With harmonic transition-state theory on r²SCAN+rVV10//rev-vdW-DF2, we obtain for Ta(CH3O)3(NH2)* → Ta(CH3O)3(NH)* + H* on the N-terminated ε-TaN(10-11) surface (remark: the same calculation in rev-vdW-DF2 missed its lab check on barriers; a stray imaginary mode, so a lower structure may lie near) a log10 of the forward rate constant in s⁻¹ (200 °C) of 3.4, a log10 of the forward rate constant in s⁻¹ (300 °C) of 5.2, a log10 of the forward rate constant in s⁻¹ (400 °C) of 6.5 and a log10 of the backward rate constant in s⁻¹ (300 °C, per site at unit coverages) of -3.5.